DFT results

ScNbS3 [R-3] | PET-OMAD-S (machine-learned potential) | wavenumber of the lowest-lying optical phonon at the Brillouin zone centre (negative if imaginary) -49.03 cm^-1
C1 O1 Zr2 [P4/mmm] | PBEsol | wavenumber of the lowest-lying optical phonon at the Brillouin zone centre (negative if imaginary) 187.7 cm^-1
R8 Si [R-3] | LDA | wavenumber of the lowest-lying optical phonon at the Brillouin zone centre (negative if imaginary) 131.0 cm^-1
ordered Sn0.125Si0.875C [P3m1] | MACE-MPA-0+D3(BJ) (machine-learned potential) | wavenumber of the lowest-lying optical phonon at the Brillouin zone centre (negative if imaginary) 73.75 cm^-1
Co-Cu-Al compound CoCuAl2 [R3m] | MACE-MPA-0 (machine-learned potential) | wavenumber of the lowest-lying optical phonon at the Brillouin zone centre (negative if imaginary) 94.14 cm^-1
TaZrC2 (tantalum zirconium carbide) [R-3m], in the TaNbC2 lattice | PET-OMat-S (machine-learned potential) | wavenumber of the lowest-lying optical phonon at the Brillouin zone centre (negative if imaginary) 166.4 cm^-1
O5 Si1 W1 [I4mm] | PBEsol | wavenumber of the lowest-lying optical phonon at the Brillouin zone centre (negative if imaginary) -196.7 cm^-1
Al2AsSb [R3m], -1.5% biaxial strain in the (0001) plane | MACE-MPA-0 (machine-learned potential) | wavenumber of the lowest-lying optical phonon at the Brillouin zone centre (negative if imaginary) 61.44 cm^-1
Ag5 Cl2 P1 S4 [Amm2], +1.6% biaxial strain parallel to (010), zero out-of-plane strain | PBE | wavenumber of the lowest-lying optical phonon at the Brillouin zone centre (negative if imaginary) 18.84 cm^-1 | ε_∞ (isotropic average) 6.096 | n_avg (long-wavelength limit, mean over directions) 2.469
ordered Ge0.25Si0.75 [Pmn21], +3% biaxial strain parallel to (010), zero out-of-plane strain | GFN1-xTB (tight binding) | wavenumber of the lowest-lying optical phonon at the Brillouin zone centre (negative if imaginary) 86.54 cm^-1
TaP (tantalum phosphide) [P-6m2], in the MoP lattice | PBE | wavenumber of the lowest-lying optical phonon at the Brillouin zone centre (negative if imaginary) 409.8 cm^-1
2H-WSe2 | LDA | wavenumber of the lowest-lying optical phonon at the Brillouin zone centre (negative if imaginary) 25.32 cm^-1
ordered ZnTe0.25Se0.5S0.25 [P-42m] | PW91 | wavenumber of the lowest-lying optical phonon at the Brillouin zone centre (negative if imaginary) 47.88 cm^-1
ZnHgSSe [R3m] | PET-OMat-S (machine-learned potential) | wavenumber of the lowest-lying optical phonon at the Brillouin zone centre (negative if imaginary) 37.11 cm^-1
As1 Hg1 N1 Sn1 [R3m] | PET-OMAD-S (machine-learned potential) | wavenumber of the lowest-lying optical phonon at the Brillouin zone centre (negative if imaginary) 19.95 cm^-1
CsCdSb (cesium cadmium antimonide) [P4/nmm] | PBEsol | wavenumber of the lowest-lying optical phonon at the Brillouin zone centre (negative if imaginary) 26.20 cm^-1
NiSi (nickel silicide) [Pmmn], (010) biaxial strain, ε = +3.6% | SevenNet-0 (machine-learned potential) (remark: doubtful: it relaxed to a cell whose proportions differ from the given one's by over 8%) | wavenumber of the lowest-lying optical phonon at the Brillouin zone centre (negative if imaginary) 138.2 cm^-1
δ-WN, +3% biaxial strain parallel to (0001), zero out-of-plane strain | PBE | wavenumber of the lowest-lying optical phonon at the Brillouin zone centre (negative if imaginary) 370.5 cm^-1
ordered SnS0.5Se0.5 [Pmn21] | rVV10 | wavenumber of the lowest-lying optical phonon at the Brillouin zone centre (negative if imaginary) 31.93 cm^-1
InF3 [Pm-3m] | CHGNet 0.3.0+D3(BJ) (machine-learned potential) | wavenumber of the lowest-lying optical phonon at the Brillouin zone centre (negative if imaginary) 22.19 cm^-1
rutile SnO2 [P42/mnm], +2.4% shear strain between [100] and [001] | PBEsol | wavenumber of the lowest-lying optical phonon at the Brillouin zone centre (negative if imaginary) 102.4 cm^-1
H2FeSeO5 [C2/c] | MACE-MPA-0 (machine-learned potential) | wavenumber of the lowest-lying optical phonon at the Brillouin zone centre (negative if imaginary) 52.90 cm^-1
V-Al compound VAl [P-6m2] | PBEsol | wavenumber of the lowest-lying optical phonon at the Brillouin zone centre (negative if imaginary) 202.4 cm^-1
ordered Ge0.375Si0.625 [Amm2], (100) biaxial strain, ε = +1% | SevenNet-0 (machine-learned potential) | wavenumber of the lowest-lying optical phonon at the Brillouin zone centre (negative if imaginary) 95.58 cm^-1